Crystal, System, Functional, Remark, Result
OZn, "Zn vacancy (V_Zn), charge -1, spin 1/2, about Cs symmetry, nucleus: Zn with 4 O at 1.92 to 2.01 Å, 2.01 Å from the atom with the most spin", DFT-HSE06, -, quadrupole coupling constant of ⁶⁷Zn 16.8 MHz; asymmetry parameter η 0.28; spin density integrated over the atom's Voronoi cell 0.007 electrons; site-projected net spin of s character (PAW sphere) -0.004 electrons; p-projected spin magnetization within the atom's PAW sphere -0.007 electrons; integrated d spin density inside the atomic PAW sphere 0.019 electrons
P-4m2 Si3Ge with 3.12% of the Ge atoms replaced by P (3.8×10²⁰ cm⁻³), "periodically doped ordered alloy, neutral impurities, r2SCAN cell parameters from before doping, excluding SOC", HSE06 on r2SCAN geometries, not checked against measurements; the sampled k-points may miss some valleys, Fermi energy above the conduction band edge for jellium doping of the pure host to the same electron density 0.301 eV
clean Si(100)-p(2×2) with buckled dimers, "C atom (bonded to O and Co, and to Si of the surface) of intact adsorbed Co(CO)3(NO), at a coverage of 0.85/nm²", PBEsol ΔSCF on r2SCAN+rVV10 geometries, "not checked against measurements; less sure, as electrons probably drifted into a level that the hole pulls down", change in carbon 1s binding energy from that of carbon bonded to oxygen and cobalt in Co(CO)3(NO) vapor -2.68 eV
Cl atom loss from gaseous HfCl4 to form HfCl3, -, ωB97M-V//ωB97X-D3(BJ), not checked against measurements, bond dissociation energy at 0 K 5.23 eV
the gas-phase dissociation Nb(vinyl)Cl4 → NbCl4 + C2H3, -, B2GP-PLYP-D3(BJ)//ωB97X-D3(BJ), not checked against measurements, bond dissociation energy at 0 K 2.17 eV
beta-N4Si3, Au atom occupying a Si lattice site (Au_Si), DFT-HSE06, "spin-orbit coupling matters here, and is left out; less sure for a partly filled d or f shell; the host's gap may be too narrow", triple acceptor level (2-/3-) above Ev 3.35 eV; triple acceptor level (2-/3-) below Ec 2.41 eV
a-In–Ga–Zn–O with cation ratio In:Ga:Zn = 2:3:1, "O atom (neighbours Ga at 1.84 Å (which has 4 O), In at 2.04 Å (6 O), In at 2.13 Å (6 O); 2.95 Å from the defect) at an O vacancy holding one H (charge +1; as H on metal; the missing O was bonded to 1 In and 2 Ga; nearest metals Ga at 1.8 Å, In at 2.2 Å, Ga at 2.9 Å, Ga at 3.4 Å and Ga at 3.6 Å)", DFT-r2SCAN, such values missed their lab check; a learned potential made the glass; includes a lasting rearrangement of the glass, ¹⁷O quadrupole coupling C_Q (eQV_zz/h) 5.44 MHz; electric field gradient asymmetry parameter 0.22
gaseous Mo(tBu)F5⁻, "doublet, anion of: (tert-butyl)pentafluoromolybdenum", ωB97X-D3(BJ), -, central atom–ligand distance d(Mo–C) 2.176 angstrom; distance from the Mo centre to the nearest ligand F atom 1.889 angstrom; largest Mo–F separation between centre and ligand 1.921 angstrom; smallest carbon–molybdenum–fluorine angle 80 °; ∠(C–Mo–F)_max 151 °; F-Mo-F bond angle (min.) 81 °